Formula & Symmetry & System & Method & Remark & d$_{avg}$ (As site to first-shell neighbours) [Å] \\
\hline
As2Se3S & Cm & on the lattice of Sb2Se3S & HSE06+D3 & doubtful: the result may have an error that comes from the set-up or the analysis & 2.586 \\